[rev-vdW-DF2] B substituting for In in free-standing monolayer InSe (remark: such values missed their lab check): (2+/+) level relative to the valence band maximum = -0.64 eV, (2+/+) level's depth below the conduction band minimum = 2.11 eV, ε(+2/+1) vs. vacuum = -6.80 eV, (+/0) level relative to the valence band maximum = -0.17 eV, donor ionization energy (+/0) = 1.63 eV, ε(+1/0) vs. vacuum = -6.33 eV
[harmonic transition-state theory on RPBE//rev-vdW-DF2] reaction Rh(EtCp)* + H* → Rh* + EtCpH* on Rh(211), EtCpH: 1-ethylcyclopentadiene (remark: the saddle is only one stage's, and another may be higher; DFT didn't follow the whole path; the saddle is mainly another motion than the bond's breaking): log10 of the forward rate constant in s⁻¹ at 200 °C, per site at unit coverages = -0.7, log10 of the forward rate constant in s⁻¹ at 300 °C, per site at unit coverages = 1.5, log10 of the forward rate constant in s⁻¹ at 400 °C, per site at unit coverages = 3.1, log10 of the backward rate constant in site⁻¹ s⁻¹ at 300 °C and unit coverages = 5.9
[r²SCAN ΔSCF on r²SCAN+rVV10 geometries] (2×2) phase of fcc-site O on Ir(111) at 1/4 ML coverage, C atom (bonded to 2 H, and to 3 Ir of the surface) of intact adsorbed CH2, 0.98 nm⁻² coverage (remark: not checked against measurements; partly dissociated, with a bond stretched by over 18%; at best metastable, as a reacted form is lower): carbon 1s core-electron binding energy shift (ΔCEBE) from C bonded to 4 H in gaseous CH4, after addition of the work function of the surface without adsorbate = -0.91 eV, initial-state C 1s binding energy shift (vs. C bound to 4 H in gaseous CH4, work function of the adsorbate-free surface added) = 3.94 eV, relaxation contribution to the C 1s chemical shift relative to C bonded to 4 H in the free CH4 molecule, after addition of the adsorbate-free substrate's work function = -4.85 eV
[rev-vdW-DF2] F-transfer step from adsorbed AlF2 to the Mo(321) surface, AlF2* → AlF* + F* (remark: this method missed its lab check): reaction barrier measured from the adsorbed reactant = 0.10 eV
[RPBE//rev-vdW-DF2] Ru(dmpd)2 adsorbed on Ru(0001) precovered with 7.5 O per nm², 1.59 nm² cell, dmpd: 2,4-dimethylpentadienyl (remark: the same calculation in rev-vdW-DF2 missed its lab check on clean surfaces): adsorbate binding energy (negative = attractive) = 0.76 eV, shift in adsorption energy vs. the clean surface (positive if weaker) = -0.15 eV
[r²SCAN+rVV10 + transition-state theory with a kT/h prefactor] regular Si-N bond near the interface of Si3N4 on Si(001), 0.5 Å into the Si from interface 1, total charge 0, reaction: Si-N + H2O → Si-OH + H-N (remark: one path at one site in one model; not checked against measurements): common logarithm of the zero-point-corrected back-reaction rate in s⁻¹ at 125 °C = 5.2, common logarithm of the zero-point-corrected back-reaction rate in s⁻¹ at 400 °C = 8.6
[r2SCAN] am-Ga2O3, Ga atom (bonded to 5 O at 1.90 to 1.97 Å) (the lower in coupling of 2 such), melt-quench model no. 2, without defects (remark: such values missed their lab check; a learned potential made the glass): ⁷¹Ga quadrupolar coupling constant C_Q = 16.2 MHz, electric-field-gradient (EFG) asymmetry η = 0.51
[RPBE//rev-vdW-DF2] fragmentation of adsorbed SiH3Cl into adsorbed SiH3 and one chlorine adatom on the Si-terminated (112) face of tetragonal MoSi2 with silicon predeposited at an areal density of 16.9 atoms/nm², periodic surface cell of 1.24 square nanometres (remark: the surface itself rearranges; the layer rearranges into a lower form than its reference; the layer has a lower arrangement that the search missed; counts from the reactant's rearranged layer; the reactant is unbound in this method, so this means little): reaction barrier measured from the adsorbed reactant = 0.77 eV